First-principles data

According to HSE06+SOC, the ZnxCd1−xSe (x = 0.125)–Cd0.375Mg0.625Se0.875Te0.125 heterointerface, pseudomorphic on Zn0.25Cd0.75Se(001) has a band offset CBM(Cd0.375Mg0.625Se0.875Te0.125) − CBM(Zn0.125Cd0.875Se) of 0.696 eV, a band offset VBM(Zn0.125Cd0.875Se) − VBM(Cd0.375Mg0.625Se0.875Te0.125) of 0.0951 eV, a computed energy gap of Zn0.125Cd0.875Se of 1.44 eV and a computed energy gap of Cd0.375Mg0.625Se0.875Te0.125 of 2.23 eV. According to HSE06+SOC, In0.5Al0.5Sb/AlSb on In0.5Al0.5Sb(001) has a band offset CBM(AlSb) − CBM(In0.5Al0.5Sb) of 0.0682 eV, a band offset VBM(In0.5Al0.5Sb) − VBM(AlSb) of 0.108 eV, a computed energy gap of In0.5Al0.5Sb of 1.01 eV and a computed energy gap of AlSb of 1.18 eV. At the HSE06+SOC level, the GaAs1−xSbx (x = 0.6875)–CdS1−xSex (x = 0.1875) heterointerface, pseudomorphic on InP0.75Sb0.25(110) (remark: this method failed a lab check: barrier for electrons) shows a band offset CBM(CdS0.8125Se0.1875) − CBM(GaAs0.3125Sb0.6875) of -0.369 eV. At the a dielectric-dependent hybrid+SOC level, the β-(AlxGa1−x)2O3 (x = 0.375)–β-(AlxGa1−x)2O3 (x = 0.625) heterointerface, pseudomorphic on β-Al0.75Ga1.25O3(−201) shows a band offset CBM(β-Al1.25Ga0.75O3) − CBM(β-Al0.75Ga1.25O3) of 0.477 eV, a computed energy gap of β-Al0.75Ga1.25O3 of 5.95 eV and a computed energy gap of β-Al1.25Ga0.75O3 of 6.58 eV. According to HSE06+SOC, AlAs/In0.125Al0.625Ga0.25As on In0.375Al0.625As(110) has a band offset CBM(In0.125Al0.625Ga0.25As) − CBM(AlAs) of -0.0566 eV, a band offset VBM(AlAs) − VBM(In0.125Al0.625Ga0.25As) of -0.183 eV, a computed energy gap of AlAs of 1.86 eV and a computed energy gap of In0.125Al0.625Ga0.25As of 1.62 eV. According to HSE06+SOC, InP/In0.8125Al0.1875As on InP(001) has a band offset CBM(In0.8125Al0.1875As) − CBM(InP) of -0.204 eV, a band offset VBM(InP) − VBM(In0.8125Al0.1875As) of -0.429 eV, a computed energy gap of InP of 1.38 eV and a computed energy gap of In0.8125Al0.1875As of 0.751 eV. According to a dielectric-dependent hybrid+SOC, the LaxY1−xScO3 (x = 0.5)–CaHfxGe1−xO3 (x = 0.5) heterointerface, pseudomorphic on SrTiO3(001) (remark: this method failed a lab check: barrier for electrons) has a band offset CBM(CaHf0.5Ge0.5O3) − CBM(La0.5Y0.5ScO3) of -0.217 eV. According to HSE06+SOC, GaAs/In0.625Al0.0625Ga0.3125As0.625P0.375 on GaAs(001) has a band offset CBM(In0.625Al0.0625Ga0.3125As0.625P0.375) − CBM(GaAs) of -0.232 eV, a band offset VBM(GaAs) − VBM(In0.625Al0.0625Ga0.3125As0.625P0.375) of 0.0184 eV, a computed energy gap of GaAs of 1.30 eV and a computed energy gap of In0.625Al0.0625Ga0.3125As0.625P0.375 of 1.09 eV. According to a dielectric-dependent hybrid+SOC, the SrZrO3–LaScO3 heterointerface, pseudomorphic on SrZrO3(001) (remark: this method failed a lab check: barrier for electrons) has a band offset CBM(LaScO3) − CBM(SrZrO3) of 0.710 eV. According to a dielectric-dependent hybrid+SOC, β-Al0.75Ga1.25O3/β-Al0.75In0.25GaO3 on β-Al0.75Ga1.25O3(−201) has a band offset CBM(β-Al0.75In0.25GaO3) − CBM(β-Al0.75Ga1.25O3) of -0.101 eV, a computed energy gap of β-Al0.75Ga1.25O3 of 5.95 eV and a computed energy gap of β-Al0.75In0.25GaO3 of 5.62 eV. According to HSE06+SOC, the AlxGa1−xSb (x = 0.9375)–GaSb heterointerface, pseudomorphic on GaSb(001) has a band offset CBM(GaSb) − CBM(Al0.9375Ga0.0625Sb) of -0.418 eV, a band offset VBM(Al0.9375Ga0.0625Sb) − VBM(GaSb) of -0.417 eV, a computed energy gap of Al0.9375Ga0.0625Sb of 1.42 eV and a computed energy gap of GaSb of 0.589 eV. According to HSE06+SOC, the AlN–AlxGa1−xN (x = 0.125) heterointerface, pseudomorphic on AlN(0001) has a band offset CBM(Al0.125Ga0.875N) − CBM(AlN) of -1.28 eV, a computed energy gap of AlN of 5.64 eV and a computed energy gap of Al0.125Ga0.875N of 3.58 eV.